Simulation summary

* scheelite-type ZrGeO4 (001) on top of cubic Ge (111): r2SCAN+rVV10 work of separation 0.565 J/m², shortest distance across 2.02 Å, interface dipole 0.145 eV